Calculated properties

- substitutional Si on the C site near the interface of nitrided SiO2 on 4H-SiC(11-20), 5.3 Å into the 4H-SiC from interface 2, at a site bonded to 4 Si: DFT-HSE06 (remark: one site in one model; one charge is only metastable; this method missed its lab check) +2/+1 CTL referenced to the 4H-SiC VBM -0.21 eV, (+2/+1) level below EC of 4H-SiC 3.35 eV, thermodynamic charge-state transition energy (+2/+1) measured from the valence band top of amorphous SiO2 2.38 eV, EC − Et (+2/+1, a-SiO2) 5.09 eV